First-principles data

| Compound | Space group | Case | Theory | Remark | Result | observed |
|---|---|---|---|---|---|---|
| Mo3Se2S2Te2 | Cm | - | hybrid DFT (HSE06) | - | calculated band gap 1.16 eV | - |
| tetragonal FeCo2Ga4 | I4/mmm | neutral Fe-on-Ga antisite defect, supercell size: 28 atoms, reference: pure elements | PET-OMat-S (machine-learned potential) | - | E_f 0.45 eV | - |
| monoclinic Tl2HgBr4(001) | C2/m | 22.2 Å thin film | DFT (LDA) | - | calculated band gap 1.96 eV | - |
| orthorhombic SrAgBi(001) | Pnma | 12.7 Å thin film | hybrid DFT (HSE06) | doubtful: it includes the strain energy of another functional's geometry | surface energy σ 0.69 J/m^2 | - |
| orthorhombic Sr3AsSb(100) | Pmmn | 7.1 Å thin film | DFT (PBEsol) | - | CBM depth below vacuum 3.67 eV | - |
| V4Co5 | I4/mmm | (110) surface, 10.7 Å film | DFT (r2SCAN) | - | calculated band gap 0.00 eV | - |
| monoclinic SrMgPtGa2 | C2 | Ca incorporated on the Sr sublattice, 1 out of 5 | BEEF-vdW | - | density of states N(E) averaged over approximately EF ± 0.4 eV 0.517 states/eV per atom | - |
| trigonal NaGeBiTe3(11-20) | P3m1 | 6.5 Å thin film | DFT (PBEsol) | - | calculated min. direct gap 0.696 eV | - |
| BaSr3Rh4Co4Sn8 | I4mm | - | hybrid DFT (HSE06) | - | volume 21.1 Å³/atom | - |
| La2Fe2P2N | C2/m | (110) surface, 10.4 Å film | hybrid DFT (HSE06) | doubtful: it includes the strain energy of another functional's geometry | surface energy σ 1.20 J/m^2 | - |
| α-cristobalite SiO2 | P41212 | Cd substituting for Si, 1 in 8 | PBE0 | - | calculated widest gap in the density of states around EF 4.878 eV; calculated occupied-unoccupied gap 1.880 eV; total magnetization of the cell 2 Bohr magnetons; maximum site-projected spin moment 0.627 Bohr magnetons | undoped SiO2 (phase not stated): band gap = 9.0 eV (300 K) |
| rhombohedral InAu2Sb(11-20) | R-3m | 4.2 Å thin film | hybrid DFT (HSE06) | - | calculated band gap 0.00 eV | - |
| orthorhombic Au2GaSn2 | Cmc21 | - | r²SCAN+D3(BJ) | - | density of states N(E) averaged over approximately EF ± 0.4 eV 0.265 states/eV per atom | - |
| trigonal Mg3Cd3S4Te2 | P3m1 | I incorporated on the Te sublattice (next to 1 Cd and 3 Mg), 1 out of 8 | DFT (r2SCAN) | doubtful: the moment doesn't fit the electron count, so bands are partly filled on this k-mesh | calculated widest gap in the density of states around EF 0.379 eV; calculated occupied-unoccupied gap 0.000 eV | - |
| Cu2SnS3 | Cc | I substituting for S (site 3 of 3), 1 in 18 | PBE0 | - | calculated widest gap in the density of states around EF 0.273 eV; calculated occupied-unoccupied gap 0.000 eV | - |
| MgCN2 | R-3m | (10-10) surface, 4.7 Å film | DFT (r2SCAN) | - | average distance from each atom to its closest neighbor 1.400 Å; distance between the top and bottom atomic planes of the slab 3.805 Å; shortest interatomic contact 1.173 Å | - |
| rhombohedral Na2CaGeCl6 | R3 | Br incorporated on the Cl sublattice (site 1 of 2), 1 out of 24 | DD-r²SCANH | - | calculated widest gap in the density of states around EF 6.404 eV; calculated occupied-unoccupied gap 6.404 eV | - |
| rhombohedral BaSb2Ga2O7 | R32 | - | TASK | - | mh* (harmonic average over directions) 1.539 m_e | - |
| ZrTi4 | I4/m | (101) surface, 10.5 Å film | DFT (r2SCAN) | - | calculated band gap 0.00 eV | - |
| tetragonal MgCd5Te6 | P-4m2 | As incorporated on the Te sublattice (site 1 of 3), 1 out of 12 | PBEsol+D3(BJ) | doubtful | total magnetization of the cell 0.401 Bohr magnetons; maximum site-projected spin moment 0.082 Bohr magnetons | - |
| trigonal Ti2NbAl3 | P-3m1 | - | DFT (PBEsol) | - | bulk modulus B 124 GPa | - |
| Fe4Al3 | - | (001) film, about 10 Å thick ({100} on the underlying cubic axes), with Si for the outermost Al | DFT (LDA) | - | density of states N(E) averaged over approximately EF ± 0.2 eV 0.627 states/eV per atom; degree of spin polarisation around EF -22.42 %; maximum site-projected spin moment 1.927 Bohr magnetons | - |
| tetragonal ZrVCu2Ge4 | P4mm | - | vdW-DF3-opt1 | - | density of states N(E) averaged over approximately EF ± 0.4 eV 0.360 states/eV per atom | - |
| hexagonal InGaO3 | P63/mmc | Gd incorporated on the In sublattice, 1 out of 6 | MACE-MPA-0 (machine-learned potential) | - | substitution energy -4.49 eV | - |